Calculated properties

Q: What does PET-OMAD-S (machine-learned potential) give for Pt2Mo3W3 [P-4m2]?
A: The volume is 15 Å³ per atom.

Q: What does rVV10 give for ScOCl [Pmmn]?
A: The calculated band gap is 4.1 eV.